crystal	space group	case	functional	result
Y3PtAl3Si2	P-62m, #189	-	PET-OMAD-S (machine-learned potential)	V/N 18.9 A^3/atom
Cu2HgSnTe4	I-42m, #121	Cd_Cu, sublattice concentration 1/8	PET-OMAD-S (machine-learned potential)	substitutional energy -0.32 eV
YMoW3Cu3O12	R-3	-	r2SCAN meta-GGA	near-Fermi-level density of states (DOS, window half-width ≈ 0.4 eV) 0.288 states/eV per atom; ΔH_mix relative to YW4Cu3O12 (Im-3) and YMo4Cu3O12 (Im-3) -42.61 meV atom⁻¹
Au7CuIn2Sb2	C2/m, #12	-	r2SCAN meta-GGA	near-Fermi-level density of states (DOS, window half-width ≈ 0.4 eV) 0.390 states/eV per atom
YGa4Al	Pmma, #51	Cd_Al, sublattice concentration 1/4	DFT (PBEsol)	near-Fermi-level density of states (DOS, window half-width ≈ 0.4 eV) 0.365 states/eV per atom
ZrSnS4(100) surface	P2_1, #4	18.7 Å thick layer	mBEEF	calculated minimum direct energy gap 0.961 eV
BaTeO4	P21/c	(001) surface, 6.8 Å film	PBEsol+D3(BJ)	E_vac − E_VBM 5.18 eV
CoPt4	I4/mmm, #139	Cu_Co, sublattice concentration 1/5	SOGGA	near-Fermi-level density of states (DOS, window half-width ≈ 0.4 eV) 1.282 states/eV per atom; spin polarization near EF -17.18 %; total magnetic moment per cell 12.69 μB; highest spin magnetic moment among all atomic sites 2.003 μB